{"compound": "monoclinic YO(OH)", "method": "HSE06", "computed band gap [eV]": 5.81}
{"compound": "LiSiB", "space_group": "P63mc", "method": "derived from diffusion Monte Carlo on cohesion (with LDA's fixed nodes) and from the RPA on formation and cohesion (on r²SCAN's orbitals)", "RPA underbinding in the cohesive energy [eV atom⁻¹]": 0.21}